Computed values

- Ga7Ir2Y3 in #65: r2SCAN interband ε2 (0.5 eV) 45, interband ε2 (0.75 eV) 35, interband ε2 (1 eV) 30, interband ε2 (1.25 eV) 29, interband ε2 (1.5 eV) 24, interband ε2 (2 eV) 21